r2SCAN, with faces that a learned potential relaxed and DFT didn't run on orthorhombic Ca3Sn2O7 in Cmc21 finished: formation energy of a 5 nm particle, from slabs that a learned potential relaxed and DFT didn't = -2.462 eV per atom
r2SCAN+rVV10, with faces that a learned potential relaxed and DFT didn't run on tetragonal LaTa2Ge2 in I4/mmm finished: formation energy of a 5 nm particle, from slabs that a learned potential relaxed and DFT didn't = -0.286 eV per atom